{"compound": "ScHfTi2P2", "space_group": "I4mm", "method": "PBEsol", "elastic constant C33 [GPa]": 306.3, "elastic constant C44 [GPa]": 99.70, "Drude plasma energy (mean over directions) [eV]": 3.780, "Drude plasma energy (in the basal plane) [eV]": 4.240, "Drude plasma energy (along c) [eV]": 2.628, "resistivity times mean free path, ρλ (mean over directions) [10⁻¹⁶ Ω m²]": 12.56}
{"compound": "Ta2WSiC4", "space_group": "P3m1", "method": "HSE06", "elastic constant C33 [GPa]": 430.7, "elastic constant C44 [GPa]": 49.60, "Poisson's ratio (Hill average)": 0.362, "longitudinal speed of sound in a polycrystal [km/s]": 5.704, "transverse speed of sound in a polycrystal [km/s]": 2.656, "elastic Debye temperature [K]": 381.2}
{"compound": "In5As2Sb3", "space_group": "R3m", "method": "PBEsol", "elastic constant C33 [GPa]": 87.07, "elastic constant C44 [GPa]": 19.62, "Poisson's ratio (Hill average)": 0.298, "Vickers hardness (empirical estimate) [GPa]": 3.291, "longitudinal speed of sound in a polycrystal [km/s]": 3.665, "transverse speed of sound in a polycrystal [km/s]": 1.964}
{"compound": "Mg2AgAl", "space_group": "P63/mmc", "method": "PBEsol", "elastic constant C33 [GPa]": 116.8, "elastic constant C44 [GPa]": 24.38, "Poisson's ratio (Hill average)": 0.265, "longitudinal speed of sound in a polycrystal [km/s]": 5.308, "transverse speed of sound in a polycrystal [km/s]": 3.001, "elastic Debye temperature [K]": 372.2}
{"compound": "La2S3 (lanthanum sulfide)", "space_group": "R-3c", "method": "PBEsol", "elastic constant C33 [GPa]": 57.21, "elastic constant C44 [GPa]": 17.65, "Poisson's ratio (Hill average)": 0.366, "longitudinal speed of sound in a polycrystal [km/s]": 4.302, "transverse speed of sound in a polycrystal [km/s]": 1.978, "elastic Debye temperature [K]": 217.2, "experiment": "La2S3 (γ, Th3P4-defect structure, I-43d): Debye temperature = 320 K"}
{"compound": "Cu8Al", "space_group": "I4/mmm", "method": "PBEsol", "elastic constant C33 [GPa]": 198.3, "elastic constant C44 [GPa]": 95.21, "Poisson's ratio (Hill average)": 0.338, "longitudinal speed of sound in a polycrystal [km/s]": 5.297, "transverse speed of sound in a polycrystal [km/s]": 2.622, "elastic Debye temperature [K]": 386.9}
{"compound": "Ge4SSeTe2", "space_group": "R3m", "method": "PBEsol", "elastic constant C33 [GPa]": 55.85, "elastic constant C44 [GPa]": 32.82, "Poisson's ratio (Hill average)": 0.248, "longitudinal speed of sound in a polycrystal [km/s]": 3.809, "transverse speed of sound in a polycrystal [km/s]": 2.204, "elastic Debye temperature [K]": 255.1}
{"compound": "YLa2Ga3", "space_group": "P4/mmm", "method": "PBEsol", "elastic constant C33 [GPa]": 89.63, "elastic constant C44 [GPa]": 46.77, "Poisson's ratio (Hill average)": 0.277, "longitudinal speed of sound in a polycrystal [km/s]": 4.033, "transverse speed of sound in a polycrystal [km/s]": 2.239, "elastic Debye temperature [K]": 256.3}
{"compound": "NaGeAs", "space_group": "R3m", "method": "LDA", "elastic constant C33 [GPa]": 56.73, "elastic constant C44 [GPa]": 15.71, "Poisson's ratio (Hill average)": 0.247, "longitudinal speed of sound in a polycrystal [km/s]": 4.167, "transverse speed of sound in a polycrystal [km/s]": 2.415, "elastic Debye temperature [K]": 281.6}
{"compound": "Cd4SnSe5", "space_group": "I4/mmm", "method": "PBEsol", "elastic constant C33 [GPa]": 128.3, "elastic constant C44 [GPa]": 24.96, "Poisson's ratio (Hill average)": 0.309, "longitudinal speed of sound in a polycrystal [km/s]": 3.913, "transverse speed of sound in a polycrystal [km/s]": 2.056, "elastic Debye temperature [K]": 240.7}
{"compound": "HfP2O6F2", "space_group": "P-3m1", "method": "rVV10", "elastic constant C33 [GPa]": 18.11, "elastic constant C44 [GPa]": 26.91, "Poisson's ratio (Hill average)": 0.192}
{"compound": "CaPd5", "space_group": "P6/mmm", "method": "PBEsol", "elastic constant C33 [GPa]": 268.8, "elastic constant C44 [GPa]": 59.03, "Poisson's ratio (Hill average)": 0.308, "longitudinal speed of sound in a polycrystal [km/s]": 4.911, "transverse speed of sound in a polycrystal [km/s]": 2.588, "elastic Debye temperature [K]": 332.0}
{"compound": "YZrBi", "space_group": "I4/mmm", "method": "PBEsol", "elastic constant C33 [GPa]": 154.1, "elastic constant C44 [GPa]": 39.65, "Poisson's ratio (Hill average)": 0.292, "longitudinal speed of sound in a polycrystal [km/s]": 3.955, "transverse speed of sound in a polycrystal [km/s]": 2.144, "elastic Debye temperature [K]": 241.8}
{"compound": "LaTi2PdRh", "space_group": "I4mm", "method": "PBEsol", "elastic constant C33 [GPa]": 148.1, "elastic constant C44 [GPa]": 26.15, "Poisson's ratio (Hill average)": 0.366, "longitudinal speed of sound in a polycrystal [km/s]": 4.667, "transverse speed of sound in a polycrystal [km/s]": 2.143, "elastic Debye temperature [K]": 266.0}
{"compound": "ZrNiSb", "space_group": "P63mc", "method": "PBEsol", "elastic constant C33 [GPa]": 162.5, "elastic constant C44 [GPa]": 75.59, "Drude plasma energy (mean over directions) [eV]": 2.602, "Drude plasma energy (in the basal plane) [eV]": 1.620, "Drude plasma energy (along c) [eV]": 3.882, "resistivity times mean free path, ρλ (mean over directions) [10⁻¹⁶ Ω m²]": 24.32}
{"compound": "LaY3Fe4C4", "space_group": "I4mm", "method": "r2SCAN", "elastic constant C33 [GPa]": 119.3, "elastic constant C44 [GPa]": 33.36, "Poisson's ratio (Hill average)": 0.275, "longitudinal speed of sound in a polycrystal [km/s]": 5.183, "transverse speed of sound in a polycrystal [km/s]": 2.886, "elastic Debye temperature [K]": 385.3}